freestanding Hf0.5Zr0.5O2 membrane with (100) faces and 5 cation layers, derived from the monoclinic P21/c polymorph, alternating Hf and Zr planes, bare surfaces / r2SCAN+rVV10 (remark: not checked against measurements; rough) / E(triplet) − E(singlet) 4.4 eV
freestanding ZrO2 membrane with (111) faces and 5 cation layers, derived from the polar oIII polymorph (Pca2_1), peroxide-type oxygen adsorption on both sides, 4 O per side per 46 Å² cell, polar c-axis / r2SCAN+rVV10 (remark: not checked against measurements; rough) / E(triplet) − E(singlet) 3.2 eV